First-principles data

| compound | functional | result |
|---|---|---|
| Ni3S2(01-12) [R32] on top of RbLaO2(10-14) [R-3m] | r2SCAN+rVV10 | minimum atom–atom distance between film and substrate 1.85 Å; dipole potential step across the interface 3.09 eV |
| Pnma Ni2Si(100) on Aea2 Si2CN4(100) | r2SCAN+rVV10 | minimum atom–atom distance between film and substrate 1.86 Å; dipole potential step across the interface -0.57 eV |
| Co2MnSn(110) [Fm-3m] on top of La2Hf2O7(110) [Fd-3m] | r2SCAN+rVV10 | minimum atom–atom distance between film and substrate 1.90 Å; dipole potential step across the interface 1.43 eV |
| PdCoO2(0001) [R-3m] on top of ZrO2(111) [Fm-3m] | r2SCAN+rVV10 | minimum atom–atom distance between film and substrate 2.02 Å; dipole potential step across the interface 0.01 eV |
| WN(10-10) [P-6m2] on top of Sb2AsS2(20-1) [C2/m] | r2SCAN+rVV10 | minimum atom–atom distance between film and substrate 2.99 Å; dipole potential step across the interface 0.73 eV |
| Co2B(101) [I4/mcm] on top of CsO(011) [Immm] | r2SCAN+rVV10 | minimum atom–atom distance between film and substrate 3.37 Å; dipole potential step across the interface 2.83 eV |
| Im-3m Fe(110) on R-3c GaF3(10-14) | r2SCAN+rVV10 | minimum atom–atom distance between film and substrate 2.00 Å; dipole potential step across the interface -2.79 eV |
| Pnma Ni2Si(101) on P63/mmc SrCuAs(11-20) | r2SCAN+rVV10 | minimum atom–atom distance between film and substrate 2.31 Å; dipole potential step across the interface 1.65 eV |
| P-31m Ta2N(10-10) on Pnma SrCaSi(001) | r2SCAN+rVV10 | minimum atom–atom distance between film and substrate 2.49 Å; dipole potential step across the interface 1.79 eV |
| NdCd(100) [Pm-3m] on top of Ba4As2O(001) [I4/mmm] | r2SCAN+rVV10 | minimum atom–atom distance between film and substrate 2.60 Å; dipole potential step across the interface 2.01 eV |
| Y5Si3(0001) [P63/mcm] on top of KNdS2(0001) [R-3m] | r2SCAN+rVV10 | minimum atom–atom distance between film and substrate 2.74 Å; dipole potential step across the interface 2.64 eV |
| YNi2(100) [Fd-3m] on top of K2Se3(010) [Cmc21] | r2SCAN+rVV10 | minimum atom–atom distance between film and substrate 2.28 Å; dipole potential step across the interface -1.22 eV |
| Cmce Ga(001) on I4/m Ga2Te5(101) | r2SCAN+rVV10 | minimum atom–atom distance between film and substrate 2.45 Å; dipole potential step across the interface -0.23 eV |
| I41/amd YSi2(001) on P63/mmc MoS2(0001) | r2SCAN+rVV10 | minimum atom–atom distance between film and substrate 2.86 Å; dipole potential step across the interface -0.11 eV |
| C(111) [Fd-3m] on top of La2O3(0001) [P-3m1] | r2SCAN+rVV10 | minimum atom–atom distance between film and substrate 1.46 Å |
| Hf(0001) [P63/mmc] on top of CdCl2(0001) [R-3m] | r2SCAN+rVV10 | minimum atom–atom distance between film and substrate 2.48 Å; dipole potential step across the interface 0.35 eV |